1. Nb4InC2Bi in P-6m2: r²SCAN small-sphere absorption in water over the 400–700 nm range 13 μm²/μm³, small-sphere absorption in water over the 700–1350 nm range 4.8 μm²/μm³
2. Sc₂YAs₃ in P-3m1, no. 164: r²SCAN imaginary part of the dielectric constant due to interband transitions at 3 eV 11, imaginary part of the dielectric constant due to interband transitions at 5 eV 8.4
3. Y4PtAu3 in Pmm2: r²SCAN (ρλ)_max (worst transport axis) 25.2 ×10⁻¹⁶ Ω m²
4. BaPtZn2Ge in I4mm: r²SCAN shear elastic modulus 28.8 GPa, E-modulus 76.4 GPa, Poisson ratio 0.33, density ρ 8.41 g cm⁻³, inverse volume compressibility 73.0 GPa, universal elastic anisotropy index 0.74
5. Mg5ZrAu6 in Immm: r²SCAN zirconium 4d occupation number per atom 3.4, occupied Zr 4d band center relative to the Fermi level -2.79 eV, gold 5d occupation number per atom 9.8, occupied Au 5d band center relative to the Fermi level -5.11 eV
6. Sr3SbO6 in R-3: r²SCAN formation energy -2.44 eV per atom
7. TaFeBa₄O₈ in Cmmm, no. 65: r²SCAN+U elastic constant C44 43.4 GPa, elastic constant C55 55.2 GPa, elastic constant C66 43.4 GPa
8. o-MgB₁₂C₂: r²SCAN shear elastic modulus 227 GPa, E-modulus 514 GPa, Poisson ratio 0.13, density ρ 2.72 g cm⁻³, inverse volume compressibility 234 GPa, universal elastic anisotropy index 0.20
9. NpP₂BrO₈ in P-1, no. 2: r²SCAN me* 3.90 m_0
10. Ca3In2As4 in Pnnm: r²SCAN+rVV10 shifted to the HSE06 gap computed absorption edge offset above Eg 0.18 eV, E_onset (direct absorption, α = 10/μm) 2.41 eV, direct-transition absorption coefficient α(589 nm) 5.1 per μm, ideal solar cell efficiency for a 0.5 μm thick absorber with direct absorption only 25.0 %
11. Al₃NiZr₂ in P6₃/mmc, no. 194: r²SCAN ⟨q_Bader⟩(Zr) 1.07 e, ⟨q_Bader⟩(Ni) -2.12 e, ⟨q_Bader⟩(Al) -0.01 e
12. RbLaCdS3 in Cmcm: r²SCAN+rVV10 electron effective mass along a 0.29 m_0, electron effective mass along c 0.34 m_0, me* along b 0.52 m_0